{"compound": "amorphous HfO₂ with 6.7 OH/nm²", "system": "tris(cyclopentadienyl)lanthanum adsorbed on a full inhibitor layer of butanethiol (bound by BuSH + OH* → C4H9S* + H2O; 3.3 per nm²), less one molecule per cell,, surface cell area 1.19 nm²", "method": "transition-state theory on rev-vdW-DF2//r²SCAN+rVV10", "remark": "not checked against measurements; one patch of a glass that a learned potential made; with estimated vibrations", "Arrhenius E_des for intact molecular desorption at 250 °C [eV]": 1.29, "common logarithm of k_des in s⁻¹ for the molecularly adsorbed species leaving intact at 150 °C": 3.8, "common logarithm of k_des in s⁻¹ for the molecularly adsorbed species leaving intact at 250 °C": 6.8, "common logarithm of k_des in s⁻¹ for the molecularly adsorbed species leaving intact at 350 °C": 8.8}
{"compound": "F-terminated amorphous SiO₂ (4.1 F nm⁻²)", "system": "reaction F* + Hf(MeCp)2Me(OMe) → OMe* + Hf(MeCp)2MeF (Hf(MeCp)2Me(OMe) = methoxo(methyl)bis(methylcyclopentadienyl)hafnium), cell footprint 1.45 nm², gas pressure set to 10 Pa", "method": "transition-state theory on r²SCAN+rVV10", "remark": "this method missed its lab check on sticking probabilities; a higher saddle may lie on the way; an unconfirmed saddle; from a constrained structure, not a true saddle; one patch of a glass that a learned potential made; the adsorbed molecule has a nearly broken bond; the slab has a lower form", "log10(net TOF / s⁻¹) at 150 °C, without competing reactions": -3.1, "log10(net TOF / s⁻¹) at 250 °C, without competing reactions": -3.4, "log10(net TOF / s⁻¹) at 350 °C, without competing reactions": -3.6, "log10(net TOF / s⁻¹) at 450 °C, without competing reactions": -3.7}
{"compound": "bare TiN(100) surface", "system": "reaction TiI4 → TiI3* + I* at a full inhibitor layer of butanethiol (bound by BuSH → C4H9S* + ½ H2; 5.6 per nm²), cell footprint 1.78 nm², gas pressure set to 10 Pa", "method": "transition-state theory on rev-vdW-DF2//r²SCAN+rVV10", "remark": "not checked against measurements; from a constrained structure, not a true saddle; its electronic state is in doubt; the inhibitors move aside, over an unknown barrier; the reference layer relaxed to a lower form; with estimated vibrations", "Arrhenius activation energy referenced to the adsorbed state at 400 °C [eV]": 3.75, "log10 of the rate constant from the adsorbed state in s⁻¹ at 400 °C": -15.8, "log10 of the reactive sticking coefficient at 400 °C": -31.2}